Crystal  Space group  Functional  Density of states N(E) averaged over approximately E_F ± 0.4 eV [states/eV per atom]
La2ScRh4P3  P-4m2  DFT-PBEsol  0.575